Calculated properties

With HSE06, we obtain for zinc-blende ZnTe (carriers: holes) a minimum vertical separation between the two highest valence bands near the VBM (HSE06) of 0.00 eV.